Computed values

NbS in P-6m2, +2.25% biaxial strain in the (0001) plane; HSE06; calculated energy band gap 0.00 eV
Pd4AuNiSn4 in Pm, #6; HSE06; calculated energy band gap 0.00 eV
HgCl2 in R-3m, #166; HSE06; calculated energy band gap 3.21 eV [measured: HgCl2 (Pnma): band gap 4.4 eV]
alpha-Na2CO3, under biaxial strain of -1.5% in the (0001) plane; evGW@r²SCAN; calculated energy band gap 7.19 eV
Ga4B2As5Sb in P3m1, #156; rSCAN; calculated energy band gap 0.00 eV
Pb4Sn3S7 in Imm2, -4.5% uniaxial strain along [100]; HSE12; calculated energy band gap 0.00 eV
Pd4NiAgIn6 in I4/mmm, #139; HSE06; calculated energy band gap 0.00 eV
Cs2SrSe2O8 in R-3m, #166; DD-RSH-CAM; calculated energy band gap 8.79 eV
HfCr4Zn3 in P4/mmm, on the lattice of HfCr4Al3; r2SCAN; calculated energy band gap 0.00 eV
Ag3Pd3InSb in Imm2, #44, under biaxial strain of +1.2% in the (010) plane; HSE06; calculated energy band gap 0.00 eV
SrRh2O6 in P-31m; PBEsol+SOC; calculated energy band gap 0.00 eV
LuHfNO2 in Imma; B1WC; calculated energy band gap 1.75 eV
GeC in P3m1, on the lattice of SiC; HSE06; calculated energy band gap 2.78 eV
C3H6N2S in P2_1/c, #14, pressurized to 0.5 GPa; HISS; calculated energy band gap 5.42 eV
SO3 in P2_1/c, #14, [001]–[010] shear strain: +4.5%; rev-vdW-DF2; calculated energy band gap 5.05 eV
BaHfAs2O8 in P-3m1, #164, keeping the BaHfP2O8 lattice; HSE06; calculated energy band gap 6.37 eV
Ag2CaSiS4 in Pmn21, +1.5% biaxial strain in the (001) plane; PBEsol; calculated energy band gap 1.84 eV
YPdSi in P6_3/mmc, #194; PBEsol; calculated energy band gap 0.00 eV
rock-salt CdS in Fm-3m, #225; AM05; calculated energy band gap 0.16 eV [measured: CdS (hexagonal (greenockite)): band gap 2.42 eV (direct)]
V2Ni3 in I4/mmm, #139; MS0; calculated energy band gap 0.00 eV
CoPd5 in R32, -3% biaxial strain in the (0001) plane; HSE06; calculated energy band gap 0.00 eV
AsS2 in C2/m, #12; HSE06+D3; calculated energy band gap 1.60 eV
Cs4In4As3P in P1; PBEsol; calculated energy band gap 0.56 eV
TiMoTaC3 in P3m1, #156, pressurized to 16 GPa; MS2; calculated energy band gap 0.00 eV
CaSO4 in I4_1/a, #88; r2SCAN; calculated energy band gap 6.86 eV
GaN in P6_3/mmc, #194; HSE06@PBE; calculated energy band gap 2.55 eV [measured: GaN (phase not stated): band gap 3.4 eV (direct, approximate)]
TiVPd4 in C2/m, #12; r2SCAN; calculated energy band gap 0.00 eV
LiNi5 in R32; LAK; calculated energy band gap 0.00 eV
CsHTe in P2_1/m, #11; DD-r²SCANH; calculated energy band gap 4.40 eV
AgPS in Pnma, #62, [010]–[100] shear strain: +4.5%; HSE06; calculated energy band gap 0.93 eV
MoVTe4 in P-3m1, #164, under biaxial strain of +2% in the (0001) plane; HSE06; calculated energy band gap 0.00 eV
Au3Cu2 in R-3m; LDA; calculated energy band gap 0.00 eV